LaIrGe [I4$_{1}$md, #109]; DFT (PBEsol); formation energy per atom -0.81 eV/atom
InAlNSb [R3m, #160]; PET-MAD-S 1.6 (machine-learned potential); formation energy per atom -0.10 eV/atom
Ba$_{3}$AsPO$_{8}$ [R3m, #160], +3% uniaxial strain along [0001]; DFT (PBE); effective mass of electrons 0.50 m_0
ordered Hf$_{0.6}$Zr$_{0.4}$N [Immm, #71], -1.5% uniaxial strain along [010]; rev-vdW-DF2; DOS within ~0.2 eV of E$_{F}$ 0.285 states/eV per atom
Mg$_{2}$ZrVS$_{6}$ [R3, #146]; r2SCAN meta-GGA; DOS within ~0.2 eV of E$_{F}$ 0.394 states/eV per atom; spin polarization near E$_{F}$ 99.93 %; maximum local spin moment 1.158 μ_B
FeSi-type CoSi, at 8 GPa; r2SCAN meta-GGA; average volume per atom 10.2 Å^3/atom
zinc-blende AlAs; DFT (PBE); m$_{h}$* (harmonic average over directions) 0.226 m_0
SbGe$_{2}$BiSe$_{5}$ [P3m1, #156]; DFT (PBEsol) (remark: doubtful: it includes the strain energy of another functional's geometry); formation energy per atom -0.28 eV/atom